Computed values

- Sr2N (space group R-3m): r2SCAN+D3(BJ) formation enthalpy -0.75 eV per atom